First-principles data

| compound | system | theory | remark | result |
|---|---|---|---|---|
| a free-standing (001) film of 6 cation layers cut from monoclinic (P21/c) Hf0.5Zr0.5O2 | Hf and Zr in alternate planes, 2×1 cell, bare, doped with 1 Y for Hf and 1 interstitial H per 53 Å² cell, dopants in the middle layers | r²SCAN+rVV10 | not checked against measurements | Y solution energy with bixbyite Y2O3 and H2O as sources and monoclinic HfO2 as sink -0.035 eV per Y |
| free-standing HfO2 slab (parent phase: polar orthorhombic Pca21, orientation: (111), cation layers: 6) | polar axis ∥ c, 1×2 cell (90 Å²), per cell: 2 OH⁻ added on the (+) face, as many H⁺ on the (−) face, 2 mid-film Hf replaced by Y, 1 O vacancy | r²SCAN+rVV10 | not checked against measurements | dissolution energy of bixbyite Y2O3 with displaced host cations forming monoclinic HfO2 0.620 eV per Y |
| m-ZrO2 (-111) slab in vacuum (P21/c, 6 cation layers) | 2×1 lateral cell (89 Å²), no adsorbates, 2 substitutional Y at Zr sites and 1 V_O, dopants in the subsurface cation layer | PBEsol on r²SCAN+rVV10 geometries | not checked against measurements; includes a move of the O vacancy to the surface | dissolution energy of bixbyite Y2O3 with displaced host cations forming monoclinic ZrO2 0.377 eV per Y; vacuum-level offset of the doped film minus that of the undoped film (dopant-side face relative to the opposite face) -0.29 eV |
| a free-standing (110) film of 6 cation layers cut from rutile (P42/mnm) TiO2 | 2×1 cell, bare, doped with 2 Y for Ti and 1 O vacancy per 38 Å² cell, dopants in the middle layers | r²SCAN+rVV10 | not checked against measurements | solution energy (taking up bixbyite Y2O3 and giving off rutile TiO2) 0.898 eV per Y; absolute difference in vacuum-level step between the doped and undoped films 0.65 eV |